First-principles data

EtCOOH adsorbed on diamond(100)-(2×1), with one H on each dimer atom, coverage 0.99 per nm², intact by rev-vdW-DF2//r2SCAN+rVV10 (remark: not checked against measurements) => ΔE_ads (negative means binding) -0.31 eV
HCHO on the bare NiAl(110) surface, coverage 1.08 per nm², intact by r2SCAN+rVV10 (remark: this method missed its lab check) => ΔE_ads (negative means binding) -1.36 eV
hexamethyldisiloxane adsorbed on hydroxylated α-Al2O3(0001), with 15.3 bridging OH per nm², coverage 0.73 per nm², intact by ωB97M-V//r2SCAN+rVV10 (remark: not checked against measurements) => ΔE_ads (negative means binding) -0.84 eV
W(CO)6 on the bare TiN(100) surface, coverage 0.86 per nm², intact by vdW-DF2 (remark: the same calculation in r2SCAN+rVV10 missed its lab check) => ΔE_ads (negative means binding) -0.86 eV
Si(nPr)(OMe)3 adsorbed on amorphous SiO2 with 2.1 OSiMe3 and 2.1 OH per nm², coverage 0.69 per nm², intact by HSE06-D3//r2SCAN+rVV10 (remark: not checked against measurements; one small patch, and a learned potential made the glass; the surface is metastable, as it has a lower form) => ΔE_ads (negative means binding) -0.86 eV
CO adsorption on chlorinated monoclinic HfO2(-111) bearing 2.3 μ1-Cl and 6.9 μ2-Cl per nm², coverage 0.76 per nm², intact by rev-vdW-DF2//r2SCAN+rVV10 (remark: not checked against measurements) => ΔE_ads (negative means binding) -0.14 eV
CH4/hydroxylated β-Ga2O3(010) with terminal and bridging OH coverages of 5.8 and 5.8 nm⁻² respectively, coverage 0.73 per nm², intact by r2SCAN+rVV10 (remark: not checked against measurements) => ΔE_ads (negative means binding) -0.25 eV
Rh(111) with adsorbed BF3 by RPBE//rev-vdW-DF2 (remark: the same calculation in rev-vdW-DF2 missed its lab check) => binding energy to the surface (negative if bound) 0.11 eV, ΔE_form with HF, BH3 and H2 gases as the energy reference -3.68 eV
HF adsorbed on Ir(211) by rev-vdW-DF2 (remark: this method missed its lab check) => binding energy to the surface (negative if bound) -0.28 eV
SiF2 on clean Si(100)-p(2×2) with buckled dimers, coverage 0.85 per nm², intact by rev-vdW-DF2//r2SCAN+rVV10 (remark: the same calculation in r2SCAN+rVV10 missed its lab check) => ΔE_ads (negative means binding) -2.02 eV
TaCp(CO)4 adsorbed on Al-terminated Al3Ta(110) precovered with 17.2 Al per nm², 1.86 nm² cell by RPBE//rev-vdW-DF2 (remark: the same calculation in rev-vdW-DF2 missed its lab check on clean surfaces) => binding energy to the surface (negative if bound) 1.33 eV, change in adsorption energy relative to the clean surface (positive = weaker binding) 0.21 eV
Co(CO)3(NO) on H-precovered Ru(0001) at one monolayer, H in fcc hollows, coverage 0.99 per nm², intact by rev-vdW-DF2 (remark: not checked against measurements; at best metastable, as a reacted form is lower in r2SCAN+rVV10) => ΔE_ads (negative means binding) -0.37 eV
aniline adsorbed on Ge(100)-(2×1), with one OH and one H on each dimer, and every OH on the same side of the row, coverage 0.78 per nm², intact by HSE06-D3//r2SCAN+rVV10 (remark: not checked against measurements) => ΔE_ads (negative means binding) -0.85 eV
BH3/monolayer MoS2, freestanding, coverage 0.72 per nm², intact by ωB97M-V//r2SCAN+rVV10 (remark: not checked against measurements; counts from the monomer, though the vapour can be largely dimers) => ΔE_ads (negative means binding) -0.65 eV
NF3 adsorbed on hydroxylated anatase TiO2(001) with 4.7 × 10¹⁴ terminal OH per cm², coverage 0.78 per nm², intact by HSE06-D3//r2SCAN+rVV10 (remark: not checked against measurements; the real surface's reconstruction is left out; at best metastable, as a reacted form is lower in r2SCAN+rVV10) => ΔE_ads (negative means binding) -0.19 eV
SiH3OCH(CH2N(CH3)2)(CH3)/δ-Ni2Si(100) (Ni-terminated, cell axes b < a < c) by RPBE//rev-vdW-DF2 (remark: the same calculation in rev-vdW-DF2 missed its lab check; some starts fell apart, so it may be short-lived) => binding energy to the surface (negative if bound) -1.48 eV, formation energy relative to CH4(g), NH3(g), H2O(g), SiH4(g) and H2(g) 3.78 eV